Formula; Space group; System; Theory; ΔH_sol(Mg on Zr site) [eV]; Zr-site substitutional solution enthalpy of Mg at solute saturation [eV]; Misfit volume of substitutional magnesium on the zirconium sublattice [Å3]
Zr4CN3; R-3m; dilute Mg solute; DFT (r2SCAN); -1.00; 0.12; -2.9